Calculated properties

| Formula | Symmetry | Case | Functional | Electron work function [eV] |
|---|---|---|---|---|
| Ag1 Cr1 Te2(10-10) surface | R-3m | 4.5 Å thick film | hybrid DFT (HSE06) | 5.1 |
| Hf2 Rh3 Zr3(100) surface | Immm | 6.8 Å thick film | hybrid DFT (HSE06) | 3.6 |
| In2 La6 Sb1 | - | (10-10) film, approximately 8 Å thick, indexed in the ordered unit cell, with Ga on the outermost In sites | hybrid DFT (HSE06) | 2.9 |
| Mn1 Ni5 | - | (10-10) film, thickness ≈ 7 Å, indexed as {11-20} in the underlying hexagonal cell, Co substituted for the outermost Ni | DFT (r2SCAN) | 4.2 |
| Ge1 V1 Zr1(001) surface | I4/mmm | 7.2 Å thick film | vdW-DF-C09 | 2.7 |
| nickel bismuthide(100) surface | Cmcm | 9.2 Å thick film | MS-PBEl | 4.3 |
| Ge1 Ni3 | - | (100) film, about 9 Å thick, with copper in place of the outermost nickel | DFT (PBEsol) | 4.8 |
| 1T-niobium(IV) telluride | - | sheet, layer count 4 | DFT (r2SCAN) | 4.7 |
| Cs1 Rh1 Se2(11-20) surface | P-3m1 | 5.8 Å thick film | r2SCAN+D3(BJ)-ATM | 3.1 |
| Cl1 Cu1 I1(100) surface | P-1 | 12.0 Å thick film | HSEsol | 6.7 |
| As1 Mg1 Pt1(110) surface | F-43m | 10.7 Å thick film | DFT (r2SCAN) | 4.3 |
| Au4 Mg1 Y1 Zn2 | - | (11-20) film, about 9 Å thick, with silver in place of the outermost gold | HISS | 4.0 |